Simulation summary

α-cristobalite SiO2(101) surface with 4.9 single silanol groups/nm², reaction O-SiH3* + iPrOH → O-SiH2(OiPr)* + H2 (co-reactant's ligand exchange; following O-H* + SiH3(NiPr2) → O-SiH3* + HNiPr2; the grafted Si is bonded to one O of the surface), 1.63 nm² supercell; r2SCAN+rVV10 (remark: not checked against measurements); ΔE_ads of the pre-reaction complex (negative when bound): -0.92 eV; final-state energy with the by-product desorbed, referenced to the isolated reactants: -1.46 eV; reaction energy from isolated reactants to adsorbed products (before desorption): -1.52 eV; energy of desorption of the volatile reaction product: 0.06 eV